Computed values

NiLuZn in P-62m | SevenNet-l3i5 (machine-learned potential) | ΔH_f -0.35 eV atom⁻¹
La5YAu4Ga2 in I4mm, #107 | HSE06 | ΔH_f -0.75 eV atom⁻¹